Simulation summary

- 1T-NbTe2 (space group P-3m1), at 2 GPa: rVV10 wavenumber of the lowest-lying optical phonon at the Brillouin zone centre (negative if imaginary) 107.3 1/cm
- GaIn2LuN4 (space group P3m1): DFT (r2SCAN) directional harmonic mean hole mass ⟨1/mh*⟩⁻¹ 0.629 m_e
- Zn2MgF6 (space group P-31m): DFT (r2SCAN) calculated bandgap 5.3 eV
- NbCo2Zn (space group Fm-3m), +1.2% biaxial strain in the (001) plane: hybrid DFT (HSE06) (remark: doubtful) volume 14 A^3/atom
- ZnCuAgSiS4 (space group I-4): DFT (PBEsol) E_form -0.5 eV atom⁻¹
- AlGa4As2P3 (space group Imm2): HISS volume 21 A^3/atom
- Cd2Cs2SPo2 (space group C2/m), [001] axis strained uniaxially by +3%: hybrid DFT (HSE06) calculated smallest direct gap 1.707 eV, total energy per atom referenced to zero strain 1.525 meV/atom, uniaxial stress (+ tensile, − compressive) 0.420 GPa
- AlSc3O (space group Cmmm): MACE-MPA-0 (machine-learned potential) (remark: without LO-TO splitting) maximum zone-center phonon frequency (no LO-TO splitting) 432 1/cm
- Au2AsPO8 (space group C2), +1.2% uniaxial strain along [010]: DFT (PBEsol) total energy per atom referenced to zero strain 0.044 meV/atom, uniaxial stress (+ tensile, − compressive) 0.084 GPa
- CaTiAu2Ge (space group I-4m2): revTPSS volume 20 A^3/atom
- PtCo3N (space group Pm-3m), under biaxial strain of +1% in the (001) plane: DFT (PBEsol) net magnetic moment μ 1.0 Bohr magnetons per atom
- AlNi2Si2 (space group P-3m1): RPA@r2SCAN E_form -0.3 eV atom⁻¹